Calculated properties

HfTiIr2Co2Zn2 [P-4m2, tetragonal] was studied in r2SCAN, where its unit-cell parameter a equals 4.266 Å and its c-axis lattice parameter equals 6.061 Å.

the (010) V4W5 surface [C2/m, monoclinic] (8.6 Å thick) was studied in optB88-vdW, where its electron work function equals 4.97 eV.

Within r2SCAN, Ni at the Fe position (Ni_Fe) in Sc3FeSi3 [C2/m, monoclinic] (substitution level 1/6) is found to have a substitution energy E_sub of -0.96 eV.

Within LDA, HfSi2 [C2/c] is found to have an electronic density of states near the Fermi level (within about 0.4 eV) of 0.266 states/eV per atom.

Within PBEsol, a slab model of the (001) surface of Sc2N (~7 Å thick) is found to have an electron work function of 2.88 eV.

Within r2SCAN, a neutral Se-on-Au antisite defect (Se_Au) in K3AuSe2 [R-3c, rhombohedral] (calculated in a cell of 24 atoms) is found to have a mean outward displacement of first-shell atoms from the defect site of 0.198 Å and a largest displacement of a host atom of 0.198 Å.

Within BEEF-vdW, a neutral Pd vacancy (V_Pd) (site 1 of 3) in LaPd6Cu6 [C2/m, monoclinic] (26-atom simulation cell, with respect to the elemental phases) (remark: doubtful: it includes the strain energy of another functional's geometry) is found to have an E_f of 1.08 eV.

Within PBEsol+SOC, the (101) Hf5Co4Pd surface [P4/mmm, tetragonal] (9.2 Å thick) is found to have an electron work function of 4.18 eV.

Within r2SCAN, Ca2SiS4 [Fddd] is found to have a cell volume per atom of 24.2 Å³/atom.

Within mBJ, Ag2InGaSeTe3 [P1, triclinic] is found to have a conduction-band effective mass of 0.13 m₀.

Within r2SCAN+SOC, the (10-10) Ru5Ir surface [P-62m, hexagonal] (12.1 Å thick) is found to have an electron work function of 4.38 eV.

the (11-20) BaPtZn surface [P6_3/mmc, hexagonal] (8.8 Å thick) was studied in HSE06, where its electron work function equals 2.69 eV.

The (10-10) surface of AgIn [P6/mmm] (13.1 Å film) was studied in HSE06 (remark: doubtful: it includes the strain energy of another functional's geometry), where its surface energy γ equals 0.49 J/m2.

Within r2SCAN, a slab model of the (0001) surface of TaNb2Co9 (around 12 Å in thickness, indices relative to the ordered structure's axes, outermost Co exchanged for Al) is found to have a net magnetization of 0.25 μB/atom.

Within HSE06, the (11-20) FrPbCO3F surface [P-6m2, hexagonal] (8.1 Å thick) (remark: doubtful: the cells may differ in a second way, such as a distortion that only some of them made, so their differences needn't come from the stated change) is found to have a calculated bandgap energy of 4.67 eV.

Within r2SCAN, Nb2PtPd9 [P4/mmm, tetragonal] is found to have an electronic density of states near the Fermi level (within about 0.4 eV) of 0.461 states/eV per atom.

Within HSE06, the (100) Nb3Si2 surface [P4/mbm, tetragonal] (10.1 Å thick) is found to have an electronic density of states near the Fermi level (within about 0.2 eV) of 0.466 states/eV per atom.

A neutral N vacancy (V_N) (2-fold site) in BaN3Cl [P2_1/m, monoclinic] (calculated in a cell of 30 atoms) was studied in r2SCAN, where its total spin magnetic moment of the cell equals 1 μ_B.

Within r2SCAN, the (100) surface of SrAu2ZnSn [I-4m2] (4.4 Å film) is found to have a mean nearest-neighbour distance of 2.730 Å, a distance between the top and bottom atomic planes of the slab of 3.287 Å and a minimum interatomic distance of 2.577 Å.

Sn at the Nb position (Sn_Nb) in niobium tetratelluride (NbTe4) [C2/c, monoclinic] (substitution level 1/6) was studied in HSE06, where its calculated highest occupied to lowest unoccupied eigenvalue gap equals 0.000 eV.

the (10-10) Hf3IrAu2Al3 surface [P-62m, hexagonal] (17.3 Å thick) was studied in PBEsol, where its calculated bandgap energy equals 0.00 eV.

Within r2SCAN, the (110) surface of pyrite PdN2 [Pa-3] (3.4 Å film) is found to have an ionization potential (IP) of 4.64 eV.

Within HSE06, Na6AsBi [P-6m2] is found to have a formation enthalpy of -0.45 eV per atom.

the (010) Ca3Zn4 surface [Immm, orthorhombic] (6.6 Å thick) was studied in r2SCAN (remark: doubtful), where its electronic density of states near the Fermi level (within about 0.2 eV) equals 0.669 states/eV per atom.